Computed values

non-polar orthorhombic (Pbcn) HfO2 with Mg on 3.12% of the cation sites and compensating vacancies on 1.56% of the O sites, clamped to the polar phase's (001) plane at -1% biaxial strain, in its own lowest orientation, one quasi-random Hf31MgO63 cell by PBEsol (remark: not checked against measurements) => shortest edge of the pseudocubic cell 4.965 Å, middle edge of the pseudocubic cell 5.168 Å, longest edge of the pseudocubic cell 5.656 Å
Lu/Nb co-doped tetragonal Hf<sub>0.5</sub>Zr<sub>0.5</sub>O<sub>2</sub> (P42/nmc) with 12.5% Lu and 12.5% Nb on the cation sites, stress-free, one quasi-random Hf12Zr12Lu4Nb4O64 cell by PBEsol (remark: not checked against measurements) => shortest edge of the pseudocubic cell 5.072 Å, middle edge of the pseudocubic cell 5.088 Å, longest edge of the pseudocubic cell 5.167 Å
polar orthorhombic (Pca21) HfO<sub>2</sub> with Ba on 3.12% of the cation sites and compensating vacancies on 1.56% of the O sites, clamped to the polar phase's (001) plane at +1% biaxial strain, in its own lowest orientation, one quasi-random Hf31BaO63 cell by PBEsol (remark: not checked against measurements) => shortest edge of the pseudocubic cell 5.001 Å, middle edge of the pseudocubic cell 5.071 Å, longest edge of the pseudocubic cell 5.301 Å
antipolar orthorhombic Pbca ZrO<sub>2</sub> with a titanium cation fraction of 6.25%, clamped to the polar phase's (001) plane at +2% biaxial strain, in its own lowest orientation, one quasi-random Zr30Ti2O64 cell by LDA (remark: not checked against measurements) => shortest edge of the pseudocubic cell 4.882 Å, middle edge of the pseudocubic cell 5.095 Å, longest edge of the pseudocubic cell 5.305 Å
tetragonal (P42/nmc) Hf0.5Zr0.5O2 with Ce on 12.5% of the cation sites, clamped to the polar phase's (111) plane at +2% biaxial strain, in its own lowest orientation, one quasi-random Hf14Zr14Ce4O64 cell by PBEsol (remark: not checked against measurements; the tetragonal cell is distorted, and is tetragonal only on average) => shortest edge of the pseudocubic cell 5.131 Å, middle edge of the pseudocubic cell 5.150 Å, longest edge of the pseudocubic cell 5.242 Å
P21/c-HfO<sub>2</sub>, clamped to the polar phase's (111) plane at 0% biaxial strain, in its own lowest orientation by LDA (remark: not checked against measurements; the monoclinic phase is strongly distorted) => shortest edge of the pseudocubic cell 5.012 Å, middle edge of the pseudocubic cell 5.120 Å, longest edge of the pseudocubic cell 5.333 Å
antipolar Pbca-Hf<sub>0.5</sub>Zr<sub>0.5</sub>O<sub>2</sub> with 3.12% of the host cations replaced by lutetium and 3.12% by tantalum, stress-free, one quasi-random Hf15Zr15LuTaO64 cell by PBEsol (remark: not checked against measurements) => shortest edge of the pseudocubic cell 5.007 Å, middle edge of the pseudocubic cell 5.061 Å, longest edge of the pseudocubic cell 5.233 Å
Ca-doped t-HfO<sub>2</sub> (P42/nmc) with 3.12% cation substitution, 1.56% charge-compensating and 1.56% uncompensated O vacancies per O site, stress-free, one quasi-random Hf31CaO62 cell by r2SCAN (remark: not checked against measurements; the tetragonal cell is distorted, and is tetragonal only on average) => shortest edge of the pseudocubic cell 5.073 Å, middle edge of the pseudocubic cell 5.083 Å, longest edge of the pseudocubic cell 5.187 Å